Calculated properties

Calculations on lithium metathioborate [I4̄2d] with r2SCAN+rVV10 yield a m*_DOS,e of 0.43 m_e, a hole DOS mass of 0.52 m_e, a closest approach in energy of the next band to the lowest conduction band in the vicinity of the CBM of 2.46 eV, an electron effective mass in the lightest direction of 0.31 m_e, an electron effective mass in the heaviest direction of 0.51 m_e and a magnitude of the exchange splitting of the conduction band edge of 0.00 eV.
With r2SCAN, we obtain for the (10-12) surface of hcp Y [P63/mmc] a γ_surf of 1.12 J m-2.
With r2SCAN, we obtain for Fe₅Sn [C2/m] a total magnetic moment per atom of 2.17 μ_B/atom.
With r2SCAN+rVV10, we obtain for CdIn4Bi4S [R3m] a total magnetic moment per atom of 0.00 μ_B/atom.
With r2SCAN, we obtain for Ca2YSbO6 [R-3] a computed direct gap E_g^dir of 5.14 eV.
Calculations on the (110) surface of La4Pd3Cu [Pmm2] with LDA yield a γ_surf of 1.01 J m-2.
With r2SCAN, we obtain for Nb₄CoGe(100) [P4/mcc] (remark: on (100), nearest to Nb) a r²SCAN barrier height ΔE‡ for dissociating adsorbed H₂ of 0.07 eV, an energy of dissociatively adsorbed H₂ with adjacent fragments, using the r²SCAN functional of -1.55 eV and a r2SCAN saddle-point energy for H₂ dissociation of -0.49 eV.
With r2SCAN, we obtain for LiHf₂₇Zr₂₆N₅₄ [P1̄] a total magnetic moment per atom of 0.00 μ_B/atom.
Calculations on NaH₂AsO₄·H₂O [P2₁/m] with HSE06 yield a computed E_gap of 6.12 eV.
Calculations on Ca₂LaSnN(001) [P4/mmm] with r2SCAN+rVV10 yield a γ_surf of 1.08 J m-2.
With r2SCAN, we obtain for Fe₄GeAs₃ [Pm] a B_0 of 85 GPa.
Calculations on MgPdIn₃(101̄) [P2₁/c] with r2SCAN+rVV10 yield a γ_surf of 0.80 J m-2.